First-principles data

* amorphous InGaZnO4 (cooled at 270 K/ps), O atom (bonded to 2 In, 1 Ga and 1 Zn; 2.89 Å from the defect) at interstitial H (charge -1; as H on metal; nearest metals Zn at 1.7 Å, In at 1.9 Å, Zn at 2.6 Å, Ga at 2.8 Å and Ga at 3.0 Å): HSE06 on r2SCAN geometries (remark: such values missed their lab check; a learned potential made the glass; usually not the lowest form at this charge; the sign means little, as η is near 1) C_Q(¹⁷O) -3.00 MHz